{"compound": "rutile GeO2", "space_group": "P42/mnm", "system": "under biaxial strain of -3% in the (001) plane", "method": "DFT (PBE)", "hole mass (harmonic mean over directions) [m_e]": 1.242, "energy relative to the unstrained cell [meV/atom]": 19.68, "mean in-plane stress, positive in tension [GPa]": -11.11}
{"compound": "CdSiMoO6", "space_group": "P312", "method": "BLYP", "remark": "doubtful", "hole mass (harmonic mean over directions) [m_e]": 1.686}
{"compound": "InGaO3", "space_group": "R32", "system": "-2.25% biaxial strain in the (0001) plane, other dimensions held", "method": "DFT (PBE)", "remark": "doubtful", "hole mass (harmonic mean over directions) [m_e]": 2.250, "energy relative to the unstrained cell [meV/atom]": 18.01}
{"compound": "Y2Sc2GaN5", "space_group": "R3m", "system": "-3% biaxial strain in the (0001) plane, other dimensions held", "method": "MS2", "hole mass (harmonic mean over directions) [m_e]": 0.503}
{"compound": "MgTe3", "space_group": "P-421m", "method": "r2SCAN meta-GGA", "hole mass (harmonic mean over directions) [m_e]": 0.449}
{"compound": "KAg2I3", "space_group": "Cmcm", "method": "DFT (PBEsol)", "hole mass (harmonic mean over directions) [m_e]": 0.637, "shear modulus (Hill average) [GPa]": 5.97, "Young's modulus (Hill average) [GPa]": 15.64, "Poisson's ratio (Hill average)": 0.310, "longitudinal speed of sound in a polycrystal [km/s]": 2.109}
{"compound": "SnSi2O6", "space_group": "C2", "method": "r2SCAN+rVV10", "hole mass (harmonic mean over directions) [m_e]": 2.863}
{"compound": "In2GaAl2P5", "space_group": "Cm", "system": "under biaxial strain of +1.5% in the (100) plane", "method": "DFT (PBEsol)", "hole mass (harmonic mean over directions) [m_e]": 0.244, "energy relative to the unstrained cell [meV/atom]": 4.525, "mean in-plane stress, positive in tension [GPa]": 2.184}
{"compound": "ZrTiO4", "space_group": "Cm", "method": "DFT (PBEsol)", "hole mass (harmonic mean over directions) [m_e]": 1.677}
{"compound": "SnSi6C7", "space_group": "R3m", "system": "pressurized to 4 GPa", "method": "DFT (PBEsol)", "hole mass (harmonic mean over directions) [m_e]": 0.572}
{"compound": "GaAlN2", "space_group": "Pmn21", "system": "biaxially strained by +3% in the (100) plane, cell otherwise fixed", "method": "DFT (PBEsol)", "hole mass (harmonic mean over directions) [m_e]": 0.542, "energy relative to the unstrained cell [meV/atom]": 26.84, "mean in-plane stress, positive in tension [GPa]": 12.53}
{"compound": "Sc2GaAlO6", "space_group": "R3", "method": "DFT (PBE)", "hole mass (harmonic mean over directions) [m_e]": 1.855}
{"compound": "TaNbV2O10", "space_group": "Pm", "system": "pressurized to 5 GPa", "method": "DFT (PBE)", "hole mass (harmonic mean over directions) [m_e]": 2.546}
{"compound": "Ga2AlPAs2", "space_group": "P3m1", "method": "WC", "hole mass (harmonic mean over directions) [m_e]": 0.136}
{"compound": "InGaAl2Sb4", "space_group": "P-4m2", "method": "DFT (PBE)", "remark": "doubtful: the gap is so narrow that the bands may be inverted", "hole mass (harmonic mean over directions) [m_e]": 0.058}
{"compound": "Cu2PbO2", "space_group": "C2/c", "system": "strained +2.25% in shear between [001] and [010]", "method": "r2SCAN meta-GGA", "remark": "doubtful", "hole mass (harmonic mean over directions) [m_e]": 1.825}
{"compound": "InGa3Al2P6", "space_group": "Cm", "method": "DFT (PBE)", "hole mass (harmonic mean over directions) [m_e]": 0.246}
{"compound": "InGaAl2O6", "space_group": "R3", "system": "+3% strain along [11-20], no Poisson relaxation", "method": "DFT-LDA", "remark": "doubtful", "hole mass (harmonic mean over directions) [m_e]": 1.653}
{"compound": "Hf2Se3S", "system": "two-dimensional structure, uniaxially strained by -1.6% along a shortest lattice vector", "method": "DFT (PBEsol)", "hole mass (harmonic mean over directions) [m_e]": 0.164, "energy relative to the unstrained cell [meV/atom]": 2.748, "uniaxial stress, positive in tension [N/m]": -1.246}
{"compound": "Al4PAs3", "space_group": "Pmm2", "method": "r2SCAN meta-GGA", "remark": "doubtful", "hole mass (harmonic mean over directions) [m_e]": 0.291}
{"compound": "ZnAl2S4", "space_group": "Fd-3m", "system": "+1.6% uniaxial strain along [110]", "method": "PBE+rVV10L", "hole mass (harmonic mean over directions) [m_e]": 0.626}
{"compound": "ZrTi3O8", "space_group": "Cm", "system": "under biaxial strain of +1% in the (010) plane", "method": "DFT (PBEsol)", "hole mass (harmonic mean over directions) [m_e]": 3.110, "energy relative to the unstrained cell [meV/atom]": 1.999, "mean in-plane stress, positive in tension [GPa]": 2.696}
{"compound": "BaPbSn2O6", "space_group": "P4/mmm", "system": "-1% [110] uniaxial strain", "method": "DFT (PBE)", "remark": "doubtful", "hole mass (harmonic mean over directions) [m_e]": 1.481}
{"compound": "Cs2CdSnBr5Cl", "space_group": "Amm2", "system": "pressurized to 2 GPa", "method": "DFT (PBEsol)", "remark": "doubtful: the gap is so narrow that the bands may be inverted", "hole mass (harmonic mean over directions) [m_e]": 0.180}